Computed values

Compound, Symmetry, Theory, Refractive index at long wavelengths, Electronic permittivity, Refractive index at 589 nm, Birefringence at long wavelengths, Birefringence at 589 nm, Abbe number
AuAsF6, C2/c, r²SCAN shifted to the HSE06 gap, 1.55, 2.41, 1.57, 0.017, 0.016, 44